[DFT (PBE)] Mn2OS in I-42d, No. 122: computed minimum direct energy gap = 1.30 eV
[HSE06 hybrid DFT] ScAlN2 in P6_3mc, No. 186: formation energy per atom = -1.58 eV per atom
[r2SCAN+rVV10] Rb3Bi2Br9 in P1, No. 1: cell volume per atom = 36.0 A^3/atom
[r2SCAN meta-GGA] Ru8B7P in Pmm2, No. 25: crystallographic density Dx = 9.05 g/cm3, crystal binding energy relative to isolated atoms = 6.42 eV per atom, density of states at the Fermi level = 0.313 per eV per atom
[PBEsol+DMFT at 600 K with U = 7.2 eV, paramagnetic] infinite-layer SrFeO2, u: 7.2, double counting: following, kelvin: 600: gap in the paramagnetic DMFT spectral function = 1.1 eV, largest long-lived local moment along one axis in paramagnetic DMFT = 3.8 μ_B, largest single-axis instantaneous local moment from dynamical mean-field theory = 3.85 μ_B
[r2SCAN meta-GGA] YBO3 (yttrium borate) in Pnma, No. 62: crystallographic density Dx = 4.59 g/cm3, formation energy with respect to competing phases = 60 meV/atom, crystal binding energy relative to isolated atoms = 7.08 eV per atom
[r2SCAN+U] NaTlFe2O6 in P21: max. atomic moment = 3.70 μ_B, saturation magnetic polarisation Js = 0.00 T, energetic preference for ferromagnetism over the lowest-lying alternative ordering = -4 meV per magnetic atom
[r2SCAN meta-GGA] MoBe3 in R-3m: crystallographic density Dx = 5.31 g/cm3, formation energy with respect to competing phases = 11 meV/atom, crystal binding energy relative to isolated atoms = 4.51 eV per atom, density of states at the Fermi level = 0.19 per eV per atom
[r2SCAN+U] SrV2O5 in Pmmn, No. 59: cell volume per atom = 13.3 A^3/atom
[r2SCAN meta-GGA] Tl3BSe3 in P2_1/m, No. 11: electronic part of the relative permittivity at the r²SCAN level = 7.95
[r2SCAN meta-GGA] LiAlW2O8 in P2, No. 3: formation energy per atom = -2.56 eV per atom
[DFT (PBEsol)] Ra2LaBiO6 in C2/m: formation energy per atom = -2.39 eV per atom